First-principles data

CaPdUO$_6$ in #163 by DFT (r2SCAN) → calculated lowest direct energy gap with spin–orbit effects 1.51 eV
Tl$_5$AsS$_4$Cl$_2$ in #38 by r2SCAN+rVV10 → calculated lowest direct energy gap with spin–orbit effects 1.51 eV
Sr$_4$OI$_6$ in #186 by r2SCAN+rVV10 → calculated lowest direct energy gap with spin–orbit effects 4.27 eV
TlInI$_2$ in #38 by r2SCAN+rVV10 → calculated lowest direct energy gap with spin–orbit effects 1.34 eV
K$_3$AuPb$_4$ in #59 by DFT (r2SCAN) → calculated lowest direct energy gap with spin–orbit effects 0.57 eV
PbSO$_4$ in #62 by DFT (r2SCAN) → calculated lowest direct energy gap with spin–orbit effects 4.34 eV
RbHg$_2$Se$_2$I in #63 by r2SCAN+rVV10 → calculated lowest direct energy gap with spin–orbit effects 2.50 eV
ZnIn$_2$SnAs$_4$ in #121 by r2SCAN+rVV10 → calculated lowest direct energy gap with spin–orbit effects 0.11 eV
Ba$_7$Sb$_4$O in #12 by r2SCAN+rVV10 → calculated lowest direct energy gap with spin–orbit effects 1.34 eV
Cs$_3$RbCd$_2$Pb$_2$ in #6 by DFT (r2SCAN) → calculated lowest direct energy gap with spin–orbit effects 0.53 eV
AgSbOSe in #4 by DFT (r2SCAN) → calculated lowest direct energy gap with spin–orbit effects 1.48 eV
PtI$_3$Br in #9 by r2SCAN+rVV10 → calculated lowest direct energy gap with spin–orbit effects 0.76 eV